Simulation summary

formula, space group, functional, result
MoMn₅, No. 216, DFT (r2SCAN), "electrons per atom (filled shells, Mo 4d) 5.5; band centre from the Fermi level (filled shells, Mo 4d) -2.41 eV; electrons per atom (filled shells, Mn 3d) 5.8; band centre from the Fermi level (filled shells, Mn 3d) -2.55 eV"
La4Bi2AsSe, P2/m, r2SCAN+rVV10, volume 32.4 Å³/atom
Ag₂AlSnS₄, No. 82, DFT (r2SCAN), log moment slope with log volume 0.28; hydrostatic bulk modulus 58.5 GPa
RbInVCl₆, No. 163, hybrid DFT (HSE06), calculated band gap 2.96 eV
Y₄RuAu₃, No. 123, DFT (r2SCAN), width of hyperbolic range 0.00 eV; mean interband ε2 from 800 to 2500 nm 27
Cs₂Pt₃US₆, No. 69, r2SCAN+rVV10, "band centre from the valence band top (filled shells, U 5f) -0.82 eV; electrons per atom (filled shells, S 3p) 4.6; band centre from the valence band top (filled shells, S 3p) -3.64 eV"
Pt₂Cu₂Au, No. 65, DFT (r2SCAN), calculated band gap with spin-orbit coupling 0.00 eV
Ag₂Zn, No. 139, DFT (r2SCAN), colour CIELAB (L*) 95; colour CIELAB (a*) -2; colour CIELAB (b*) 21; colour CIELAB (C*) 21
Ba3InAlSi2, Imm2, DFT (r2SCAN), "electrons per atom (filled shells, Al 3p) 2.5; band centre from the Fermi level (filled shells, Al 3p) -2.58 eV; electrons per atom (filled shells, Si 3p) 3.7; band centre from the Fermi level (filled shells, Si 3p) -1.73 eV"
V₃W₃Cr, No. 2, DFT (r2SCAN), formation energy -0.01 eV/atom
FeCoRuSi, No. 216, DFT (r2SCAN), volume 11.9 Å³/atom
Pd₂BiSb, No. 57, DFT (r2SCAN), field gradient Vzz (Bi) 7.97 ×10²¹ V/m²; field gradient's asymmetry (Bi) 0.88; quadrupole coupling size (Bi) 81.3 MHz; highest NQR line (Bi) 12.7 MHz; field gradient Vzz (Sb) 3.80 ×10²¹ V/m²; field gradient's asymmetry (Sb) 0.73